{"compound": "half-Heusler YPdSb", "space_group": "F-43m", "system": "(100) surface", "method": "r2SCAN meta-GGA", "IP [eV]": 3.6}